## Sb<sub>3</sub>Se<sub>4</sub> (P6<sub>3</sub>/m)
hybrid DFT (HSE06) results
electronic density of states near the Fermi level (within about 0.4 eV): 0.384 states/eV per atom

## Y2TaN3O (Immm)
hybrid DFT (HSE06) results
calculated band gap: 1.21 eV